| compound | method | remark | result |
|---|---|---|---|
| single Sn atom adsorbed on clean TaC(100) | RPBE | the same calculation in r2SCAN+rVV10 missed its lab check on barriers | ΔE_hop, easy direction 0.517 eV |
| single B atom adsorbed on Cu(110) | PBEsol | the same calculation in r2SCAN+rVV10 missed its lab check on barriers; the adatom is metastable, as it's lower once it enters or rearranges the surface | ΔE_hop, easy direction 0.225 eV; hopping diffusion barrier along the second easiest direction 1.583 eV |
| a single Co adatom on Au(111) under 1.5% of biaxial tension | RPBE | not checked against measurements | ΔE_hop, easy direction 0.079 eV; adatom–surface atom exchange barrier, Eex 0.348 eV |
| single Nb atom adsorbed on W(110) | RPBE | the same calculation in r2SCAN+rVV10 missed its lab check on barriers | ΔE_hop, easy direction 0.617 eV |
| a single Mn adatom on bare ZrN(100) | r2SCAN+rVV10 | this method missed its lab check on barriers; the program warned about an electronic state | ΔE_hop, easy direction 0.621 eV |
| a single Ag adatom on bare anatase TiO2(101) | PBEsol | the same calculation in r2SCAN+rVV10 missed its lab check on barriers | ΔE_hop, easy direction 0.639 eV |
| a single Co adatom on Mo(110) with Ru in a quarter of its top layer | RPBE | not checked against measurements; functionals disagree on its spin; the added element's arrangement is assumed | ΔE_hop, easy direction 0.510 eV |
| single cobalt adatom on Ta(110) whose surface layer is a quarter Ni | PBEsol | not checked against measurements; a lower route may have been missed; the adatom is metastable, as it's lower once it enters or rearranges the surface; it may sink or react before it hops; the adatom is partly embedded, or the surface buckles under it; functionals disagree on its spin; the added element's arrangement is assumed | ΔE_hop, easy direction 0.981 eV; adatom–surface atom exchange barrier, Eex 0.003 eV |
| single Pt atom adsorbed on Nb(100) | RPBE | the same calculation in r2SCAN+rVV10 missed its lab check on barriers | ΔE_hop, easy direction 1.100 eV; adatom–surface atom exchange barrier, Eex 1.370 eV |
| single B atom adsorbed on Pd(100) | PBEsol | the same calculation in r2SCAN+rVV10 missed its lab check on barriers; the saddle lies beneath the surface | ΔE_hop, easy direction 0.981 eV |
| a single Cu adatom on Al(111) with Ga in a quarter of its top layer | RPBE | not checked against measurements; the adatom is metastable, as it's lower once it enters or rearranges the surface; the added element's arrangement is assumed | ΔE_hop, easy direction 0.146 eV; adatom–surface atom exchange barrier, Eex 0.176 eV |
| single S atom adsorbed on clean AlN(10-10) | r2SCAN+rVV10 | this method missed its lab check on barriers | ΔE_hop, easy direction 1.451 eV; hopping diffusion barrier along the second easiest direction 1.479 eV |
| lone Ag adatom on F/Si(111) with every first-layer Si atom bearing one F | HSE06//r2SCAN+rVV10 | the same calculation in r2SCAN+rVV10 missed its lab check on barriers; an idealized termination | ΔE_hop, easy direction 0.108 eV |
| single Cr atom adsorbed on Rh(111) | PBEsol | the same calculation in r2SCAN+rVV10 missed its lab check on barriers; functionals disagree on its spin | ΔE_hop, easy direction 0.178 eV |
| isolated O atom adsorbed on the basal plane of single-layer 1T-PtSe2 | r2SCAN+rVV10 | this method missed its lab check on barriers | ΔE_hop, easy direction 1.283 eV |
| single Zr atom adsorbed on clean InP(110) | HSE06//r2SCAN+rVV10 | the same calculation in r2SCAN+rVV10 missed its lab check on barriers; the adatom is metastable, as it's lower once it enters or rearranges the surface; it may sink or react before it hops; it lies within the top layers, so is no ordinary adatom | ΔE_hop, easy direction 1.504 eV |
| a single Co adatom on two layers of pseudomorphic Ag on Pt(111) | r2SCAN+rVV10 | not checked against measurements; the slab's magnetism may be an artefact; the added element's arrangement is assumed | ΔE_hop, easy direction 0.038 eV |
| single Co adatom on N-covered Ru(0001) (θ_N = 0.25 ML) | r2SCAN+rVV10 | not checked against measurements; the slab's magnetism may be an artefact; the added element's arrangement is assumed | ΔE_hop, easy direction 0.376 eV |
| single Zr atom adsorbed on clean GaN(10-10) | PBEsol | the same calculation in r2SCAN+rVV10 missed its lab check on barriers; the adatom is metastable, as it's lower once it enters or rearranges the surface; assumes that the spin changes freely along the path | ΔE_hop, easy direction 1.703 eV; hopping diffusion barrier along the second easiest direction 3.895 eV |
| isolated Ag atom adsorbed on the basal plane of single-layer 1T-HfSe2 | rev-vdW-DF2 | the same calculation in r2SCAN+rVV10 missed its lab check on barriers | ΔE_hop, easy direction 0.213 eV |
| isolated N atom adsorbed on the basal plane of single-layer 1T-ZrS2 | r2SCAN+rVV10 | this method missed its lab check on barriers; the adatom is metastable, as it's lower once it enters or rearranges the surface; it may sink or react before it hops; may depend on the cell and k-mesh | ΔE_hop, easy direction 1.266 eV |
| single Os atom adsorbed on Fe(100) | r2SCAN+rVV10 | this method missed its lab check on barriers | ΔE_hop, easy direction 1.385 eV; adatom–surface atom exchange barrier, Eex 0.898 eV |
| single Ru adatom on monolayer h-BN under 3% of biaxial tension | r2SCAN+rVV10 | this method missed its lab check on barriers | ΔE_hop, easy direction 0.421 eV |